First-principles data

At the DFT (r2SCAN) level, DyCoSn(100) surface in Pnma, #62 (top layer Dy, then Co) shows a surface energy of 1.41 J/m².
According to hybrid DFT (HSE06), the Sb_Si–Si_i complex in diamond cubic silicon (remark: the host may rearrange around Sb_Si–Si_i(-1)) has a transition level above valence band (0/-1) of 0.82 eV and a transition level below conduction band (0/-1) of 0.32 eV.